According to r²SCAN+rVV10, C8H10CdClN5O2S2 in P21 has an elastic constant C<sub>46</sub> of -4.0 GPa.